First-principles data

| crystal | space group | system | functional | frequency below which heat is carried in 100 nm grains (50%) [cm-1] | frequency below which heat is carried in 100 nm grains (90%) [cm-1] |
|---|---|---|---|---|---|
| orthorhombic Pr2TiO5 | Pnma, No. 62 | at 300 K | r2SCAN meta-GGA | 74 | 263 |
| MgAlON | Pca21 | at 600 K | r2SCAN meta-GGA | 196 | 398 |
| monoclinic Ca2RhHfO6 | P2_1/c, No. 14 | at 600 K | r2SCAN meta-GGA | 76 | 225 |
| monoclinic Cd2P3Cl | C2/c, No. 15 | at 300 K | r2SCAN meta-GGA | 47 | 231 |
| monoclinic BiInS3 | P2_1/m, No. 11 | at 300 K | r²SCAN+rVV10 | 43 | 167 |
| Ba3CeZrS6 | R-3c | at 300 K | r²SCAN+rVV10 | 49 | 135 |
| tetragonal Hg2GeSiAs4 | I-4, No. 82 | at 300 K | r²SCAN+rVV10 | 43 | 111 |
| triclinic Mg2MnSbO6 | P1, No. 1 | at 300 K | r²SCAN+U | 110 | 288 |
| orthorhombic La2CuAlS5 | Cmc2_1, No. 36 | at 600 K | r2SCAN meta-GGA | 60 | 179 |
| monoclinic SrTiO3 | P2_1/m, No. 11 | at 300 K | r2SCAN meta-GGA | 86 | 402 |
| orthorhombic Ga2Te5 | Cmc2_1, No. 36 | at 300 K | r²SCAN+rVV10 | 41 | 95 |
| Mg2GaO2(BO3) | Pbam | at 600 K | r2SCAN meta-GGA | 120 | 346 |
| tetragonal Zr2TiNi4Sb4 | I-42m, No. 121 | at 600 K | r2SCAN meta-GGA | 69 | 155 |
| orthorhombic UP2S7 | Fddd, No. 70 | at 300 K | r²SCAN+rVV10 | 31 | 79 |
| TbVO4 | I41/amd | at 600 K | r2SCAN meta-GGA | 72 | 315 |
| triclinic AuTe2S | P-1, No. 2 | at 300 K | r²SCAN+rVV10 | 30 | 78 |
| alpha-Hg2MoO4 | C2/c, No. 15 | at 600 K | r²SCAN+rVV10 | 38 | 595 |
| LiGeTaO5 | P21/c | at 300 K | r2SCAN meta-GGA | 75 | 192 |
| monoclinic Na4FeO3 | Cc, No. 9 | at 300 K | r²SCAN+U | 64 | 213 |
| antifluorite Rb2O | - | at 300 K | r²SCAN+rVV10 | 59 | 110 |
| double perovskite Nd2NiMnO6 | - | at 300 K | r²SCAN+U | 71 | 240 |
| rhombohedral FeZr3F15 | R-3c, No. 167 | at 600 K | r²SCAN+U | 74 | 241 |
| monoclinic CaPO3 | P2_1/c, No. 14 | at 600 K | r2SCAN meta-GGA | 61 | 193 |
| ilmenite ZnSnO3 | - | at 300 K | r2SCAN meta-GGA | 79 | 212 |
| triclinic SrFe2(P2O7)2 | P-1, No. 2 | at 300 K | r²SCAN+U | 95 | 288 |
| ScNbCo2Bi2 | Pmn21 | at 600 K | r2SCAN meta-GGA | 67 | 108 |
| matlockite-type SrBrF | - | at 600 K | r2SCAN meta-GGA | 72 | 168 |
| rhombohedral SrLa2HfO6 | R3, No. 146 | at 300 K | r2SCAN meta-GGA | 56 | 150 |
| tetragonal Cd5OS4 | I-4m2, No. 119 | at 300 K | r2SCAN meta-GGA | 49 | 118 |
| PdP2O6 | Pmna | at 300 K | r2SCAN meta-GGA | 93 | 222 |
| orthorhombic Ca2GaAlO5 | Ima2, No. 46 | at 600 K | r2SCAN meta-GGA | 86 | 478 |
| 3R-WSe2 | R3m, No. 160 | at 600 K | r²SCAN+rVV10 | 80 | 121 |